crystal	space group	case	theory	remark	result
amorphous Ga-Zn oxide (Ga:Zn = 1:1)	-	Zn atom (bonded to 4 O; 2.41 Å from the defect) at interstitial H (charge -1; as a hydroxyl; nearest metals Zn at 2.4 Å, Zn at 2.4 Å, Zn at 2.5 Å, Zn at 2.6 Å and Ga at 2.7 Å)	DFT-r2SCAN	not checked against measurements; a learned potential made the glass; metals trap two of the electrons; includes a lasting rearrangement of the glass; without the cell's charged background, about 0.2 eV higher per unit of positive charge; with the core hole its sign may differ	initial-state Zn 1s binding-energy shift (relative to its element's mean in the defect-free film) -0.20 eV; initial-state Zn 1s binding-energy shift (relative to the same atom without the defect) -0.01 eV
rhodium aluminide (RhAl)	Pm3̄m, No. 221	vacancy-mediated Mn diffusion, on Rh's site, paired with a vacancy of Rh	RPBE on r²SCAN geometries	not checked against measurements; an upper bound; activation energies built on it missed their lab check	migration barrier (in all three dimensions) 3.01 eV; top of the highest hop in which the guest moves (above the lowest guest-vacancy pair) 2.62 eV
amorphous-phase Ga₂O₃	-	Ga atom (with a share of the trapped electrons; neighbours O at 1.94, 1.96, 2.02 and 2.02 Å; nearest metal Ga at 2.42 Å; 3.49 Å from the defect) at an O vacancy holding one H (charge -1; as H on metal; the missing O was bonded to 3 Ga; nearest metals Ga at 1.9 Å, Ga at 2.0 Å, Ga at 2.2 Å, Ga at 3.0 Å and Ga at 3.2 Å)	r²SCAN ΔSCF	not checked against measurements; a learned potential made the glass; metals trap two of the electrons; without the cell's charged background, about 0.2 eV higher per unit of positive charge	core-level Ga 2p binding-energy shift (relative to its element's mean in the defect-free film) -1.14 eV
vitreous GeS₂	-	reaction S-S + HBr → S-Br + H-S of one molecule with one S-S bond, at one 2.06 Å bond picked for a low product, with the attacked S bonded to 1 S and 1 Ge, and the leaving S to 1 S and 1 Ge at an angle of 114° to the bond	transition-state theory on r²SCAN+rVV10	not checked against measurements; a learned potential made the glass; may be several orders of magnitude too high; no tunnelling or back reaction	log10 of the rate constant in s⁻¹ (once the molecule is beside the bond, 25 °C) -19.2; log10 of the rate per bond in s⁻¹ (in equilibrium with the gas at 1 bar, 25 °C) -19.2
amorphous InGaZnO₄ with a surface OH density of 6.9 nm⁻²	-	band of the O-H stretch of OH bonded to Ga and Mo (one mode per cell) at the reacting site after the step O-H* + MoO2Cl2 → O-MoO2Cl* + HCl, 1.2 nm² cell	rev-vdW-DF2	not checked against measurements; one small patch, and a learned potential made the glass; the product may have lower forms	infrared intensity (per cell, field normal to the surface) 7.2 km/mol
elemental silicon (Si)	-	Be substitutional (Be_Si), charge -1, spin 1/2, about Cs symmetry, nucleus: Be with 4 Si at 2.20 to 2.33 Å, part of the defect, 2.33 Å from the atom with the most spin	DFT-HSE06	probably depends on the cell's size	principal ⁹Be hyperfine value (smallest in size) 0.33 MHz; principal ⁹Be hyperfine value (middle in size) 0.40 MHz; principal ⁹Be hyperfine value (largest in size) -5.10 MHz
α-cristobalite SiO₂(101) with a single-silanol density of 4.9 nm⁻²	-	band of the bend of CH bonded to two C and Ru (mixed with the C-C stretch of CH bonded to two C and Ru; the highest in wavenumber of 6 such; 2 modes per cell) at the reacting site after the step O-H* + RuCpEt(CO)2 → O-Ru(C5H5)(CO)2* + C2H6, 1.6 nm² cell	rev-vdW-DF2	such values missed their lab check in r2SCAN+rVV10; the product may have lower forms	harmonic wavenumber (intensity-weighted mean) 1411 cm-1
aluminium arsenide (AlAs)	-	Ge interstitial migration, path: the lowest for long-range travel, charge +2	DFT-r2SCAN	not checked against measurements	lowest principal value of the saddle's elastic dipole less the ground state's orientation average (positive if it expands the crystal) -3.3 eV; middle principal value of the saddle's elastic dipole less the ground state's orientation average (positive if it expands the crystal) 6.9 eV; highest principal value of the saddle's elastic dipole less the ground state's orientation average (positive if it expands the crystal) 6.9 eV
Si-H bond oxidation by HOCl in aqueous solution (Si cluster model SiH(SiH₃)₂-H)	-	3 further explicit waters, etchant at 1 mol/L, one-step oxidation	r²SCAN-D4/SMD//B3LYP-D4	this method missed its lab check; the change with temperature is unreliable; only the oxidant's O transfer was searched, and its Cl transfer may be much faster	log10 of the Eyring rate per bond in s⁻¹ (80 °C, 1 mol/L of etchant) -0.5
gallium(III) arsenide (GaAs)	-	interstitial H complexed with Ga on the As site (Hᵢ–Ga_As), charge 0, spin 1/2, about Cs symmetry, nucleus: Ga with 4 As at 2.45 to 2.47 Å, 6.22 Å from the atom with the most spin, mean of 2 alike	DD-PBE0 on HSE06 geometries	the isotropic part lacks core polarization	isotropic ⁶⁹Ga hyperfine coupling a 29.2 MHz; axial ⁶⁹Ga hyperfine coupling b (A∥ = a + 2b) 5.55 MHz
Zn-doped AlAs (F-43m, 6.8×10²⁰ cm⁻³, 3.12% of Al sites substituted)	-	periodic array of neutral dopants, at the undoped r2SCAN lattice, no spin-orbit coupling	LAK on r²SCAN geometries	not checked against measurements	shift on doping of the lowest level into which the valence band edge splits -0.498 eV; spectral weight of the lowest level into which the valence band edge splits 7 %; shift on doping of the second-lowest level into which the valence band edge splits 0.121 eV; spectral weight of the second-lowest level into which the valence band edge splits 91 %
subsurface interstitial H under the Al-terminated γ-TiAl(110) surface	-	indices of the four-atom cell, the most weakly bound atom of an adsorbed layer of 10.2 H atoms/nm² (7 per cell), with the others left on the surface, most stable site up to 2.15 Å deep	RPBE on rescaled rev-vdW-DF2 geometries	the same calculation in rev-vdW-DF2 missed its lab check on pure metals	energy relative to H on the surface 0.38 eV
an O vacancy near the interface of amorphous HfO2 on monolayer WS2	-	6.1 Å into the amorphous HfO2 from interface 2, at a site bonded to 3 Hf	r²SCAN+rVV10	one site in one model; shallow levels aren't counted; a nearby site is lower; a lower state of another sort isn't counted; a lower structure may be missing	stable charge across the gap of monolayer WS2 2 e
rhombohedral perovskite lanthanum aluminum oxide	-	vacant La site complexed with F on the O site (Va_La–F_O), in its lowest form at each charge	DFT-HSE06	not checked against measurements	transition level above valence band (-1/-2) 0.63 eV
clean TiN(100)	-	C atom (bonded to 3 H and Al; one of 2 alike) of intact adsorbed AlHMe2, coverage 0.86 per nm²	r²SCAN on r²SCAN+rVV10 geometries	-	Bader charge of C (ground state) -0.66 e
third intermediate in breaking the Zr-O bond of the ZrO₂ model cluster Zr(OH)₃-OZr(OH)₃ with HF₂⁻ ions in water	-	1 further explicit water, etchant at 1 mol/L, a path on which the metal first binds the new group; at this point: with the bond whole and a new group other than water on the metal	ωB97M-V/SMD//B3LYP-D4	-	Zr-O Wiberg bond order (bond to the leaving group) 0.48; intrinsic atomic orbital charge on the central Zr 1.79 e; intrinsic atomic orbital charge on the leaving O -0.83 e